Simulation summary

According to rev-vdW-DF2, the band of the O-H stretch of weakly hydrogen-bonded OH bonded to Si (one mode per cell) at the reacting site before the step O-H* + Si(nPr)Cl3 → O-SiCl3* + C3H8 on hydroxylated (101) face of α-cristobalite SiO2 with 4.9 OH nm⁻² present as single silanols (cell area 1.6 nm²) has a mean length of the stretching bonds of 0.981 Å.